Calculated properties

GGA-PBEsol run on B1 In1 N2 (P-4m2, No. 115), under biaxial strain of -0.75% in the (110) plane finished: E(ε) − E(0) = 1.344 meV atom⁻¹, direction-averaged in-plane stress σ_ip (positive for tension) = -2.751 GPa
GGA-PBEsol run on Ca6 Se8 Zr1 (Fm-3m, No. 225) finished: enthalpy of formation = -1.90 eV/atom
r²SCAN run on Cd2 Ge1 S4 (I-4, No. 82), cell parameters taken from Cd2GeSe4 finished: lowest zone-centre optic mode frequency (negative when imaginary) = 62.91 cm^-1
HSE run on Au1 Hf2 W1 (Cmmm, No. 65) finished: electronic DOS in a window of about ±0.4 eV centered on the Fermi energy = 0.617 states/eV per atom, largest normal-mode wavenumber at the simulation cell's Brillouin-zone center = 169.5 cm^-1